First-principles data

With rev-vdW-DF2, we obtain for InPO₃ (space group #160) (uniaxial strain ∥ [11-20]: +0.75%) a calculated energy band gap of 0.83 eV.